Simulation summary

crystal  space group  case  functional  remark  result  experiment
Mg₄AlNbO₈  #216  -  PBEsol  -  ε(0) 8.7  -
SrCaPt₂Ga  #5  -  PBEsol  -  calculated band gap Eg 0.00 eV  -
CuAl  #221  ε_biax = +1.6% in the (001) plane  r2SCAN  -  density 5.848 g/cm³; average nearest-neighbor distance ⟨dNN⟩ 2.557 Å; smallest first-neighbour distance of copper 2.557 Å; largest Cu–ligand distance in the first coordination shell 2.557 Å; strain along the (001) plane normal -3.672 %  unstrained CuAl (body-centered orthorhombic): density = 5.13 g/cm³
Ge₄As₃PSe₄  #1  -  HSE06+D3(BJ)  -  calculated band gap Eg 1.00 eV  -
B20 NiSi  P213  +2.4% uniaxial strain along [001], other dimensions held  HSE06  -  calculated band gap Eg 0.00 eV  unstrained NiSi (Pnma): band gap = 0 eV (metallic, no gap)
In₂CCl₂  #164  -  PET-MAD-S 1.6 (machine-learned potential)  -  bulk modulus B 31 GPa  -
HfZr₂TiN₄  #65  -  MACE-MPA-0 (machine-learned potential)  -  bulk modulus B 259 GPa  -
WPt₂Ni  #139  -  SOGGA11  -  average volume per atom 14.4 Å³ per atom  -
LaCN2Cl  P21/m  -  HSE06  -  calculated band gap Eg 4.70 eV  -
Al6P5As  P-4m2  -  GFN1-xTB (tight binding)  without LO-TO splitting  highest phonon wavenumber at q = 0 (without LO–TO splitting) 426 1/cm  -
CdZn₃Se₃Te  #160  -  LDA  -  calculated smallest valence-to-conduction band gap at the same k-point 0.437 eV  -
Li4Ag3AuS4  C2/m  -  PBEsol  -  bulk modulus B 43 GPa  -